DFT results

An isolated sheet of WSTe (R3m) (2-layer) was studied in HSE06+D3, where its ⟨dNN⟩ equals 2.507 Å, its out-of-plane distance between the outermost atoms equals 9.874 Å and its mean layer spacing equals 6.372 Å.